Calculated properties

At the DFT (r2SCAN) level, Pb2(SeO4)F2 [C2/c] shows an average QTAIM charge of Pb of 1.59 e, an average QTAIM charge of Se of 2.95 e, an average QTAIM charge of O of -1.13 e and an average QTAIM charge of F of -0.80 e.
According to DFT (r2SCAN), Cr2Ta [No. 194] has a bulk resistivity times mean free path along the axis where the product is largest of 15.3 ×10⁻¹⁶ Ω m².
At the DFT (r2SCAN) level, Sn4PtIrBa2 [No. 38] shows a density of states at the Fermi level with spin-orbit coupling of 0.42 per eV per atom.
According to DFT (r2SCAN), ZnCa2AsN [No. 11] has an electron DOS effective mass of 2.6 mₑ, a conduction band effective density of states Nc at 300 K of 1e+20 cm^-3, an energy of the next conduction band above the lowest one of 0.00 eV, an effective mass of holes of 0.28 mₑ, a density of states effective mass of holes of 0.53 mₑ and a valence-band effective DOS at 300 K of 9.7e+18 cm^-3.